{"formula": "Nb1 Rh1 Ru1 Sc1", "sg": "F-43m", "case": "neutral vacant Ru site (Va_Ru), supercell of 32 atoms", "xc": "r²SCAN", "mean outward relaxation of the nearest neighbours around the defect [Å]": -0.048, "max. displacement of host atoms [Å]": 0.123}